Computed values

According to MACE-MPA-0 (machine-learned potential), Ba3Bi2O8 (R-3m) has a shear modulus (Hill average) of 14.29 GPa, a Young's modulus (Hill average) of 39.50 GPa, an elastic constant C11 of 73.29 GPa, an elastic constant C12 of 32.49 GPa, an elastic constant C13 of 45.33 GPa and an elastic constant C33 of 138.8 GPa. According to r2SCAN+D3(BJ), Na2ThCl6 (P-31m) has a density of 3.193 g/cm³, a mean distance to the nearest neighbour of 2.719 Å, a lattice constant a of 7.069 Å, a lattice constant c of 5.898 Å and a mean distance from Cl to its 3 nearest neighbours of 2.765 Å. According to DFT-r2SCAN, AlB4N5 (I-4m2) (at 7.5 GPa) (remark: without LO-TO splitting) has a top optical phonon of 1237 cm⁻¹. At the MACE-MPA-0 (machine-learned potential) level, NbW2Mo2C5 (P3m1) shows a lowest optical phonon at the zone centre (negative if imaginary) of 68.60 cm⁻¹. According to PET-MAD-S 1.6 (machine-learned potential), Cu2Al2TeSeS2 (P1) has a bulk modulus of 69 GPa. According to MACE-MPA-0 (machine-learned potential), Sc3C (R-3m) has a bulk modulus of 61 GPa. At the GFN1-xTB (tight binding) level, NbWMo2Se8 (Pmm2) shows a volume of 19 Å³ per atom. According to OFR2, Zr6Mn2FeRh3 (Cmmm) has a density of states within about 0.4 eV of the Fermi level of 0.603 states/eV per atom.